Calculated properties

| crystal | space group | system | method | remark | result | measured |
|---|---|---|---|---|---|---|
| CrHgPb2O6 | No. 2 | - | DFT-HSE06 | - | computed lowest direct bandgap 2.78 eV; computed fundamental gap including spin–orbit effects 2.77 eV | - |
| Ti6O | P-31c | - | DFT-r2SCAN | - | shear modulus 30 GPa; Young's modulus of elasticity 84 GPa | - |
| OsSn11Li8Br32 | No. 12 | - | HSEsol | - | net magnetic moment μ 0.00 Bohr magnetons per atom | - |
| W2MoTe4 | P-1 | - | r²SCAN+rVV10 | - | calculated density 8.99 g/cm³; ΔE vs. competing phases 44 meV atom⁻¹; cohesive energy 4.82 eV atom⁻¹; DOS at the Fermi level 0.33 per eV per atom | - |
| AlGa2Co | No. 65 | - | DFT-r2SCAN | - | net magnetic moment μ 0.00 Bohr magnetons per atom | - |
| Ti9O2N8 | No. 2 | - | DFT-r2SCAN | - | shear modulus 163 GPa; Young's modulus of elasticity 402 GPa | - |
| SnCuLa3Se7 | No. 173 | - | an optimally tuned hybrid with spin-orbit coupling | - | computed band gap 2.34 eV | - |
| Mg2InAsTe2 | Cmc21 | - | r²SCAN+rVV10 | - | shear modulus 16 GPa; Young's modulus of elasticity 43 GPa | - |
| Hf15Ca16TeO48 | No. 2 | - | DFT-PBEsol | - | formation energy -3.33 eV atom⁻¹ | - |
| AlLaCaGeN4 | No. 4 | - | DFT-HSE06 | - | computed lowest direct bandgap 4.13 eV; computed fundamental gap including spin–orbit effects 3.88 eV; calculated density 5.14 g/cm³; ΔE vs. competing phases 88 meV atom⁻¹ | - |
| Al4Zn2Au3Pd3 | No. 1 | - | DFT-r2SCAN | - | V/N 15.1 A^3/atom | - |
| antifluorite Li2Te | - | - | DFT-r2SCAN | - | separation ΔE between the top valence band and the next lower band at the hole band edge 0.00 eV | - |
| LiSrP | P63/mmc | (10-10) surface | DFT-r2SCAN | - | γ_surf 0.83 J m⁻² | - |
| ReOsGaSi2 | I4mm | - | DFT-r2SCAN | - | net magnetic moment μ 0.00 Bohr magnetons per atom | - |
| CuGeAsS | No. 29 | - | DFT-r2SCAN | - | V/N 20.1 A^3/atom | - |
| VZn2O4 | No. 74 | element: O, face: (1 1 0) | r²SCAN+U | - | energy to create one oxygen vacancy on a crystal facet 2.74 eV | - |
| Hf7Al16SiO40 | No. 25 | - | r²SCAN0 | - | calculated density 5.67 g/cm³; ΔE vs. competing phases 117 meV atom⁻¹ | - |
| Gd2GeO5 | No. 14 | - | DFT-r2SCAN | - | calculated density 7.10 g/cm³; ΔE vs. competing phases -5 meV atom⁻¹; cohesive energy 6.36 eV atom⁻¹ | density 7.07 g/cm³ |
| HfPb3O8 | No. 13 | - | DFT-HSE06 | - | computed band gap 1.79 eV | - |
| GeSb2S4 | No. 166 | (0001) surface plane | r²SCAN+rVV10 | - | γ_surf 0.15 J m⁻² | - |
| BeWN2 | P63mc | (10-13) surface | DFT-r2SCAN | may be polar | γ_surf 2.93 J m⁻² | - |
| AlGa2InO6 | No. 33 | - | G0W0@r²SCAN | - | computed E_g^QP (G₀W₀) 4.94 eV | - |
| Sc3K3PoSe5 | No. 11 | neutral selenium vacancy defect (v_{Se}), Se-rich | DFT-r2SCAN | - | defect formation energy 4.49 eV | - |
| InScNa2S4 | No. 166 | - | G0W0 with spin-orbit coupling | - | computed band gap 3.52 eV | - |
| ThPd5AgLaS8 | No. 47 | - | DFT-r2SCAN | - | V/N 19.7 A^3/atom | - |
| GaKSe2 | No. 140 | - | r²SCAN+rVV10 | - | bulk elastic modulus 30 GPa | - |
| NbPd3Te | Amm2 | (001) surface | DFT-r2SCAN | on the second side of (001), next to Te | H2S dissociation barrier starting from the gas-phase molecule at the r2SCAN level 1.52 eV; dissociation barrier of adsorbed H2S (r2SCAN) 1.62 eV; r²SCAN transition state energy for dissociative chemisorption of H2S 1.52 eV; H2S dissociated-state energy with the fragments next to each other (r2SCAN meta-GGA) 1.39 eV | - |
| GaBe2CuSe4 | No. 121 | - | DD-r²SCANH with spin-orbit coupling | - | computed band gap 2.87 eV | - |
| N3H12Zn5In2F15 | No. 5 | (10-2) surface plane | DFT-r2SCAN | - | γ_surf 0.43 J m⁻² | - |
| Co5B2As | No. 140 | - | DFT-r2SCAN | - | computed band gap 0.00 eV | - |
| Ti2TaAu2N2 | P63/mmc | (0001) surface | DFT-r2SCAN | - | work function Φ 4.24 eV | - |
| Ni17Dy6Si6 | No. 225 | - | DFT-r2SCAN | - | V/N 13.7 A^3/atom | - |